Crystal & Symmetry & System & Method & Remark & Result \\
\hline
Al3Zr & I4/mmm & interstitial O next to a vacancy of Al, vacancy on the 4d Al site, D023 structure & r²SCAN + defect scattering theory & not checked against measurements & average residual resistivity per at.% over crystal directions, dilute limit 31.3 μΩ cm per at.%; Δρ_0,a/c in the dilute limit 18.1 μΩ cm per at.%; c-axis residual resistivity per atomic percent in the dilute limit 57.8 μΩ cm per at.% \\
diamond-cubic germanium & - & (V_Ge–Sb_Ge) defect complex, at the measured lattice, charge -1, spin 1, about C3v symmetry, nucleus: Ge with 4 Ge at 2.45 to 2.50 Å, 2.5 Å from the atom with the most spin, mean of 6 alike & HSE06 hybrid DFT & the ground state is unsure; probably depends on the cell's size & N↑ − N↓ in the atom's Voronoi cell 0.056 electrons; s-orbital spin population in the atom's PAW sphere 0.004 electrons; PAW-sphere p spin population of the atom 0.027 electrons; integrated d spin density inside the atomic PAW sphere 0.002 electrons \\
bare NiAl(110) & - & ordered monolayer of the sulfonic acid C8H18O3S (R-SO3H → RSO3* + ½ H2, R = octyl) & r²SCAN+rVV10 on rev-vdW-DF2 geometries & not checked against measurements; a small difference, which magnifies errors & energy change per molecule added on taking the packing density from 3.46 to 4.33 per nm² (negative if energy is released) -2.5 eV \\
O_i near SiO2/4H-SiC on the polar (0001) and (0001̄) faces (model 3) & - & 0.3 Å into the 4H-SiC from interface 1, the Si face, (0001), of 4H-SiC against SiO2, bonded to 2 Si at charge 0, bonded to 2 Si at charge -2 & r2SCAN meta-GGA & one site in one model; a metastable level in HSE06; the defect moves or rebonds away from this site; its depth differs with its charge; the same calculation in HSE06 missed its lab check & (0/-1) charge transition level above the VBM of 4H-SiC 1.23 eV \\
proton dissociation step [Au(C2H8N2)(H2O)2]^3+ <=> [Au(C2H8N2)(OH)(H2O)]^2+ + H^+ in water & - & ligand, in any protonation state: ethylenediamine & PBE0-D3(BJ)/SMD//B3LYP-D4 with no outer waters and a literature proton hydration energy & the same calculation in ωB97M-V/SMD missed its lab check; the method's mean absolute error on like measurements is 4.1 log units & pK_a at 25 °C -9.3 \\
interstitial H atom near the interface of a Si3N4 layer on Si(111) & - & depth 5.8 Å in Si (interface 1), bonded to 2 Si in charge state +1 and to 1 Si in charge state -1 & HSE06 hybrid DFT & one site in one model; this method missed its lab check & isotropic Si-29 hyperfine coupling constant of the atom with the largest spin density, charge state 0 -130.2 MHz \\
one S atom on free-standing monolayer h-BN, Stone–Wales defected & - & the relaxed defect's faces differ, one named the top side & HSE06-D3(BJ) on r²SCAN+rVV10 geometries & r2SCAN+rVV10 missed the one such barrier measured; bonds of the sheet break open; new bonds form within the sheet; leaves out a step that changes one of the sheet's bonds; the atom heals the defect; only between two bound sites, not for getting free; partly strain, at r2SCAN+rVV10's lattice constant & E_b (from above, from the landing site) 1.51 eV; penetration barrier from the landing site, approaching from below 1.51 eV \\
rhombohedral LAO & - & (V_O–Mg_Al) defect complex, charge +1, atom: Mg with 5 O at 1.90 to 1.97 Å, part of the defect & PBEsol ΔSCF on r²SCAN geometries & such values missed their lab check, which had only other elements; the frozen core may make Mg's shifts 10 to 20% too large & Mg 2p binding energy minus that of magnesium substituting for aluminum in charge state -1 0.61 eV \\
hydroxylated m-ZrO2(-111) at a bridging OH coverage of 4.5 nm⁻² & - & surface Zr atom (bonded to 6 O, and to Cl of the adsorbate; 1.7 Å below the adsorbate-free surface's top heavy atom; one of 2 alike) beside intact adsorbed SiCl4, surface concentration Γ = 0.75 nm⁻² & r²SCAN on r²SCAN+rVV10 geometries & partly dissociated, with a bond stretched by over 18%; a bond of the surface opens & Bader charge on Zr in the ground state 2.62 e; Bader atomic charge q(Zr) in the core-hole final state, hole charge counted 2.66 e; range of initial-state Zr 3d5/2 core-level shifts among like atoms (max − min) 0.06 eV \\
[Ru(CH2N5)(CH3N5)(OH)2(H2O)2]⁰(aq) & - & octahedral, doublet, ligand bound by 2 ring N, protonated at ring N; ligand, in any protonation state: 5-aminotetrazolate & ωB97M-V/SMD//B3LYP-D4 with no outer waters & - & IAO partial charge of Ru 1.23 e; q_IAO(CH2N5 ligand) -0.66 e; q_IAO(CH3N5 ligand) 0.18 e; mean q_IAO per OH ligand -0.52 e; IAO charge per coordinated H2O (avg.) 0.14 e; IAO partial charge of the most positively charged hydrogen atom 0.438 e \\
iridium & Fm-3m & interstitial-interstitial H–N complex, separated by 3.27 Å, 1 host atom adjacent to both, 6 Ir around H, 4 Ir around N, 108-site supercell & r2SCAN meta-GGA & not checked against measurements & binding energy of the complex (positive if association is favoured) -0.024 eV \\
beta-Ga2O3 & C2/m & Fe on Ga's site next to N on O's site, charge +1, spin 5/2, on the Ga site with 6 O at a mean 2.00 Å and the O site with 3 Ga at a mean 1.87 Å, about Cs symmetry, nucleus: N with 1 O at 1.51 Å, 2 Ga at 1.96 Å and 1 Fe at 2.09 Å, part of the defect, 2.09 Å from the atom with the most spin & r²SCAN on HSE06 geometries & in a test radical the isotropic part was over 25% off the all-electron value & ¹⁴N Fermi contact hyperfine constant 10.2 MHz; nitrogen-14 anisotropic hyperfine parameter (A∥ − a)/2 1.41 MHz \\
ordered Ga0.5Al0.5Sb & P-4m2 & point defect Na_i, atomically ordered alloy & r²SCAN+rVV10 & - & Bader charge of the Na atom in charge state +1 0.80 e \\
first transition state in the aqueous cleavage of the Si-O bond of Si(CH3)2-O in the ring Si(CH3)2O(SiH2O) (a cluster model of a low-k organosilicate) by water (helped by H3PO4) & - & 3 further explicit waters, etchant at 1 mol/L, associative path; at this point: Si-O forms & ωB97M-V/SMD//B3LYP-D4 & - & Si-O WBO (bond to leaving group) 0.63; central Si atomic charge (IAO) 1.69 e; IAO atomic charge on the departing O atom -0.98 e; Si-O Wiberg bond order (forming bond) 0.04 \\
hydroxylated α-cristobalite SiO2(101) (single silanols, 4.9 OH/nm²) & - & band of the bend of OH bonded to Hf and Si (one mode per cell) at the reacting site after the step O-HfI3* + H2O → O-HfI2(OH)* + HI (earlier: HfI4 binds at O-H and loses I as HI), in-plane cell area of 1.6 nm² & DFT (PBEsol) & not checked against measurements; the product may have lower forms; rough, from few k-points & absolute IR intensity A per cell (E ∥ surface, both directions summed) 150 km/mol \\
clean Pt(111) & - & band of the antisymmetric Pt-O stretch of O bonded to three Pt (2 modes per cell) at the reacting site after the step RuO4 → RuO3* + O*, in-plane cell area of 1.1 nm² & DFT (PBEsol) & such values missed their lab check in r2SCAN+rVV10; the product may have lower forms & harmonic freq. (intensity-weighted avg.) 399 cm^-1 \\
gas-phase ligand exchange Ru(Me-amd)2(CO)2 + SiH2I2 → Ru(Me-amd)I(CO)2 + SiH2IN(C(CH3)(NCH3))(CH3) & - & Me-amd: N,N'-dimethylacetamidinate & PW6B95-D3(BJ)//ωB97X-D3(BJ) (ωB97X-V for some structures) & not checked against measurements & enthalpy of reaction at 298 K -15.5 kJ/mol \\
indium arsenide & F-43m & shear plane (111), shear direction [1-10], remaining stresses zero & r2SCAN meta-GGA & - & ΔV/V_0 at shear strain γ = 1.4% 0.0 %; ΔV/V_0 at shear strain γ = 3.5% 0.0 %; ΔV/V_0 at shear strain γ = 7% -0.1 %; ΔV/V_0 at shear strain γ = 10.5% -0.3 %; ΔV/V_0 at shear strain γ = 14% -0.5 %; ΔV/V_0 at shear strain γ = 17.5% -0.9 % \\
I adatom on C-precovered, Al-terminated Al3Ti(110) (10.7 C/nm²) & - & in-plane cell area 1.4 nm² & RPBE//rev-vdW-DF2 & the same calculation in rev-vdW-DF2 missed its lab check on clean surfaces; the surface itself rearranges; the layer rearranges into a lower form than its reference; the layer has a lower arrangement that the search missed; may include a further rebuilding of the surface & adsorption energy (negative values indicate binding) -3.25 eV \\
gaseous Bi(NMe2) & - & name: (dimethylamido)bismuth & binary-encounter-Bethe (BEB) theory on G0W0 levels//ωB97X-D3(BJ) & this method missed its lab check; a ground state's spin is unsure & maximum total electron-impact ionization cross section 14.2 Å² \\
(2×1)-reconstructed Si0.5Ge0.5(100) surface with each dimer atom terminated by one chlorine atom & - & etch step (*Ge)GeCl3 → *GeCl + GeCl2(g) (GeCl2 leaving; once the site has reacted with 2 HCl), at the Ge initially bonded to Cl at 2.15, 2.15 and 2.16 Å and to Ge at 2.49 Å, breaking its 2.15 Å and 2.49 Å bonds, 1.22 nm² cell & RPBE//r²SCAN+rVV10 & r2SCAN+rVV10 missed its lab check on barriers; includes the strain of a crowded layer; one random arrangement of the alloy & kinetic barrier 0.70 eV \\
*(CH3)3CNH2 → *CH3C(CH2)(CH3)NH2 + *H on NH*-precovered Ru(0001), 7.9 NH* nm⁻² & - & in-plane cell area 1.02 nm² & optB88-vdW//rev-vdW-DF2 & the same calculation in rev-vdW-DF2 missed its lab check on clean surfaces' barriers & ΔE_TS relative to the clean surface (gas-phase reference for both) 0.88 eV \\
amorphous In-Zn oxide (In:Zn = 1:2) & - & Zn atom (bonded to 4 O; 2.36 Å from the defect) at two interstitial H from a split H2 (charge 0; as one H on metal and a hydroxyl; the metals nearest to either H are Zn at 1.6 Å, Zn at 2.4 Å, Zn at 2.4 Å, Zn at 2.5 Å and In at 2.6 Å) & LAK on r²SCAN geometries & such values missed their lab check; a learned potential made the glass & ⁶⁷Zn quadrupole coupling C_Q (eQV_zz/h) 18.4 MHz \\
elementary step CHCCHCC* → CCCHCC* + H* at the Al/Ru-terminated (110) surface of RuAl & - & - & harmonic transition-state theory on rev-vdW-DF2 & this method missed its lab check on barriers & log10 of the forward rate constant in s⁻¹ at 200 °C 4.7; log10 of the forward rate constant in s⁻¹ at 300 °C 6.2; log10 of the forward rate constant in s⁻¹ at 400 °C 7.3; log10 k_b (s⁻¹ per site, unit coverages) at 300 °C 7.7 \\
a-In–Ga–Zn–O with cation ratio In:Ga:Zn = 1:4:1 & - & Ga atom (bonded to 5 O; 3.70 Å from the defect) at interstitial H (charge +1; as a hydroxyl; nearest metals Ga at 2.4 Å, Zn at 2.5 Å, Ga at 3.1 Å, Ga at 3.2 Å and Ga at 3.3 Å) & r2SCAN meta-GGA & such values missed their lab check; a learned potential made the glass; includes a lasting rearrangement of the glass & ⁷¹Ga QCC (C_Q) -7.3 MHz; electric field gradient asymmetry parameter 0.67 \\
Ni(111) with its terrace covered by 1.2 F per nm² & - & etch step *Ni + *F → NiF(g) (the Ni is an adatom, and takes F from the terrace), surface area of 0.83 nm² per cell & RPBE//r²SCAN+rVV10 & not checked against measurements & reaction energy to the adsorbed products, before desorption -0.26 eV \\
a-TiSi2O6 & - & one NO molecule, lowest-energy site in one cell, centered 2.58 Å from the nearest atom of the pristine glass, shortest contact N–Ti 2.45 Å & rev-vdW-DF2 on r²SCAN+rVV10 geometries & not checked against measurements; a learned potential made the glass; the search can miss sites where the gas takes an electron or reacts & E_sol (vs. free gas, < 0 if bound) -0.39 eV \\
aluminum nitride & P63mc & ordered substitutional alloy with B occupying 1/4 of the Al sites, wurtzite structure, neutral Al3BN4 cell of symmetry Cm, B fills whole (0001) planes, in tension along [0001], other stresses relaxed & r2SCAN meta-GGA & the cell distorts with no load, and only one orientation of that was followed; B has broken a bond, so the cell is no longer wurtzite & ε_trans along [-12-10] at ε_axial = +15% -1.2 %; ε_trans along [-12-10] at ε_axial = +17.5% -1.2 %; ε_trans along [-12-10] at ε_axial = +18.8% -1.2 %; ε_trans along [-12-10] at ε_axial = +20% -1.2 % \\
a-InGaZnO4 & - & reaction Ga-O + CH3OH → Ga-OCH3 + H-O of one molecule with one Ga-O bond, at one 1.85 Å bond picked as typical, with the attacked Ga bonded to 4 O, and the leaving O to 1 Ga, 1 Zn and 1 In at angles of 112° and 119° to the bond & r²SCAN+rVV10 & this method missed its lab check on reaction energies; a learned potential made the glass; other bonds change too; the search is unsure in glasses with a metal; the molecule falls apart with no barrier; the attacked bond doesn't fully break & E(product) − E(empty glass) − E(free molecule) 1.88 eV \\
hexagonal lanthana & P-3m1 & (H_i–Al_La) defect complex, charge state +1, C1 symmetry, close to Cs & RPBE at r²SCAN's lattice & - & H–O bond length at the defect 0.985 Å; d(H···O) from the defect H to the closest acceptor it faces 1.975 Å; average Al–O bond length over 4 bonds to the defect Al 1.808 Å \\
zinc-blende boron phosphide & - & point defect Cl_P & DD-RSH-CAM & unreliable, as a larger cell changes the relaxation energy greatly & relaxation energy for electron capture in charge state +2 0.19 eV \\
hydroxylated wurtzite ZnO(0001), with 5.6 bridging OH per nm² & - & C atom (in C2H6Al; bonded to 3 H and Al; C-Al 1.96 Å) of reacted AlMe3 (split into C2H6Al (on O) and CH3 (on Zn)), coverage 0.92 per nm² & HSE06 ΔSCF on r²SCAN+rVV10 geometries & not checked against measurements; the slab has an unscreened polarization field; other products may be lower & C 1s core-level shift with respect to C bound to 3 H and Al in gaseous TMA -3.06 eV \\